Computed values

YCuS2 (space group R-3m) by r2SCAN meta-GGA => E_f -1.55 eV atom⁻¹
Fe-Mn-Pt-Ni compound FeMnPt3Ni4 (space group Imm2) by DFT (PBEsol) => E_f -0.14 eV atom⁻¹
Ta-Sn compound TaSn2 (space group I4/mcm) by r2SCAN meta-GGA => E_f 0.04 eV atom⁻¹
Ag-Ni-Al compound AgNi3Al4 (space group Cmmm) by r2SCAN meta-GGA => E_f -0.49 eV atom⁻¹
Mg-Sc-Ru compound MgSc3Ru2 (space group P4/mmm) by DFT (PBEsol) => E_f -0.44 eV atom⁻¹
As4MgSi2Zn (space group Pc) by DFT (PBEsol) => E_f -0.22 eV atom⁻¹
PScSeZr (space group R3m) by SCAN+rVV10 => E_f -1.64 eV atom⁻¹
Rh2Al3 (space group P-3m1) by HSE06 hybrid DFT => E_f -1.01 eV atom⁻¹
Sr4SnS5 (space group R-3m) by PET-MAD-S 1.6 (machine-learned potential) => E_f -2.07 eV atom⁻¹
calcium gold antimonide CaAuSb (space group P63mc) by HSE06 hybrid DFT => E_f -0.89 eV atom⁻¹
rhenium triboride (ReB3) (space group R-3m) by HSE06 hybrid DFT => E_f -0.12 eV atom⁻¹
AlGeKO4 (space group I-4) by r2SCAN meta-GGA => E_f -2.44 eV atom⁻¹
PbSSeSn (space group P2/m) by HSE06 hybrid DFT => E_f -0.46 eV atom⁻¹
La-Pt-Ni-Zn compound LaPtNiZn (space group R3m) by HSE06 hybrid DFT => E_f -0.72 eV atom⁻¹
AsFr2P2 (space group Fmmm) by HSE06 hybrid DFT => E_f -0.44 eV atom⁻¹
cesium rubidium indium iodide Cs2RbInI4 (space group P2/m) by DFT (PBEsol) => E_f -1.39 eV atom⁻¹